According to r2SCAN, Y4Pd12Cu (Im-3m, #229) has a Fermi-level DOS projected onto Y 4d orbitals (per eV per Y atom) of 0.30, a Fermi-level DOS projected onto Pd 4d orbitals (per eV per Pd atom) of 0.092 and a Fermi-level DOS projected onto Cu 3d orbitals (per eV per Cu atom) of 0.29.

According to r2SCAN, Ca4PdN (C2/c, #15) has a Fermi-level DOS projected onto Ca 3d orbitals (per eV per Ca atom) of 0.30, a Fermi-level DOS projected onto Pd 4d orbitals (per eV per Pd atom) of 0.054 and a Fermi-level DOS projected onto N 2p orbitals (per eV per N atom) of 0.14.